Computed values

[r2SCAN meta-GGA] hexagonal Zr6FeTe2 [P-62m, hexagonal]: average on-site harmonic force constant for zirconium = 126 N/m, average on-site harmonic force constant for iron = 98 N/m, average on-site harmonic force constant for tellurium = 163 N/m
[r2SCAN meta-GGA] rhombohedral ordered ZnSe0.8S0.2 [R3m, rhombohedral] (remark: without LO-TO splitting): ω_max(Γ) = 318 cm-1
[r2SCAN meta-GGA] monoclinic Rb2Tl2PdO6 [C2/m, monoclinic], evaluated at temperature T = 300 K: upper cut-off frequency enclosing 50% of the integrated spectral thermal conductivity κ(ω) for 100 nm grains = 60 cm-1, upper cut-off frequency enclosing 90% of the integrated spectral thermal conductivity κ(ω) for 100 nm grains = 205 cm-1
[r2SCAN meta-GGA] monoclinic calcium metavanadate [C2/m, monoclinic], evaluated at temperature T = 300 K: median free path ℓ of the phonons that carry heat = 6.9 nm, v_median of heat-carrying phonons = 3.3 km s⁻¹, median lifetime of heat-carrying phonons = 2.3 ps
[r²SCAN+U] MgVO3 [Cmcm], at 600 K: frequency at which the normalised accumulated lattice thermal conductivity reaches 50% = 73 cm-1, frequency at which the normalised accumulated lattice thermal conductivity reaches 90% = 485 cm-1
[r2SCAN meta-GGA] Fe3C-type Pt3Si: square root of the per-axis mean-square displacement (MSD) of Pt at 298 K = 0.082 Å, square root of the per-axis mean-square displacement (MSD) of Si at 298 K = 0.086 Å
[r²SCAN + SOC] monoclinic Ba2Cu2S3 [C2/m, monoclinic], electrons as charge carriers (remark: The undoped crystal's own electrons and holes change the coefficient by 10 μV/K or more up to 10¹⁹ per cm³ at 900 K, and the second set's often at heavier doping and lower temperature too. Those values hang on the gap, and on giving electrons and holes the same relaxation time. r2SCAN usually makes a gap too narrow. HSE06 gives these bands a gap of 1.49 eV): absolute Seebeck coefficient S(T = 900 K) at doping level N = 1e+18 cm⁻³ = -312 μV/K, absolute Seebeck coefficient S(T = 900 K) at doping level N = 1e+19 cm⁻³ = -378 μV/K, absolute Seebeck coefficient S(T = 900 K) at doping level N = 1e+20 cm⁻³ = -210 μV/K, absolute Seebeck coefficient S(T = 900 K) at doping level N = 1e+21 cm⁻³ = -73 μV/K
[r2SCAN meta-GGA] Sc2In4O9 [P-3c1], at 600 K: frequency at which the normalised accumulated lattice thermal conductivity reaches 50% = 65 cm-1, frequency at which the normalised accumulated lattice thermal conductivity reaches 90% = 133 cm-1
[HSE06 + SOC] double perovskite Ca2ScNbO6, electrons as charge carriers: absolute Seebeck coefficient S(T = 900 K) at doping level N = 1e+18 cm⁻³ = -771 μV/K, absolute Seebeck coefficient S(T = 900 K) at doping level N = 1e+19 cm⁻³ = -572 μV/K, absolute Seebeck coefficient S(T = 900 K) at doping level N = 1e+20 cm⁻³ = -377 μV/K, absolute Seebeck coefficient S(T = 900 K) at doping level N = 1e+21 cm⁻³ = -194 μV/K
[r2SCAN meta-GGA] half-Heusler YNiBi: C11 = 182 GPa, C12 = 40.9 GPa, C44 = 46.1 GPa
[HSE06 + SOC] hexagonal lanthanum fluoride selenide [P63/mmc, hexagonal], electrons as charge carriers: absolute Seebeck coefficient S(T = 600 K) at doping level N = 1e+18 cm⁻³ = -455 μV/K, absolute Seebeck coefficient S(T = 600 K) at doping level N = 1e+19 cm⁻³ = -261 μV/K, absolute Seebeck coefficient S(T = 600 K) at doping level N = 1e+20 cm⁻³ = -101 μV/K
[r²SCAN + SOC] cubic lutetium nitride [Fm-3m, cubic] (remark: The undoped crystal's own electrons and holes change the coefficient by 10 μV/K or more up to 10¹⁹ per cm³ at 300 K, up to 10²⁰ at 600 K and up to 10²⁰ at 900 K, and the second set's often at heavier doping and lower temperature too. Those values, of which some even have their sign reversed, hang on the gap, and on giving electrons and holes the same relaxation time. r2SCAN usually makes a gap too narrow): Seebeck coefficient at zero doping and T = 300 K = -171 μV/K, Seebeck coefficient at zero doping and T = 600 K = -111 μV/K, Seebeck coefficient at zero doping and T = 900 K = -88 μV/K